## barium strontium titanium oxide BaSr2Ti2O7 in I4/mmm
DD-r²SCANH with spin-orbit coupling results
smallest vertical gap relative to the band gap E_g, both from DD-r2SCANH: 0.15 eV

## BaSiN2 in Cmce
HSE06 hybrid DFT results
magnetic moment: 0.00 μB/atom

## gamma-MoCuO4
Boltzmann equation in r²SCAN+U results
relative contribution of phonon coherences to the lattice thermal conductivity at 300 K (BTE, r2SCAN+U): 19.54 %
mean relative phonon linewidth at 300 K (BTE, r2SCAN+U): 2.81 %

## samarium tungsten oxide Sm6WO12 in R-3
r2SCAN meta-GGA results
atomic volume: 14.5 A^3/atom